Computed values

r2SCAN predicts that a (112̄0) slab of rhombohedral Pb₄SnSSe₄ in R3m (4.3 Å film) has a surface energy of 0.19 J/m².
PET-OMat-S (machine-learned potential) predicts that monoclinic Tl₂CSe₃ in C2/c (remark: doubtful: it relaxed to a cell whose proportions differ from the given one's by over 8%) has a bulk modulus of 6 GPa.
HSE06 predicts that As at the Sb position (site 5 of 6) in monoclinic Ga₅AlSb₆ in Pm (1 in 12) has a calculated widest gap near the Fermi level of 0.574 eV and a calculated gap between filled and empty levels of 0.574 eV.
vdW-DF-cx predicts that a (0 0 1) slab of monoclinic Y₄CTe₂ in C2/m (14.6 Å film) has a calculated band gap of 0.00 eV.
r2SCAN gives Sr4AsPClBr in P2/m an elastic Debye temperature of 242.5 K.
HSE06 gives the (100) surface of Cd2Zn3S3Se2 in Imm2 (6.0 Å film) a surface energy of 0.42 J/m².
BEEF-vdW predicts that the (100) surface of Fe2CoPt in I-4m2 (5.4 Å film) has a density of states within about 0.2 eV of the Fermi level of 1.091 states/eV per atom, a spin polarisation near the Fermi level of -69.08 % and a largest spin moment on one atom of 2.959 μB.
r2SCAN predicts that the (10-10) surface of SrAu6Si in R-3m (7.7 Å film) has a surface energy of 0.61 J/m².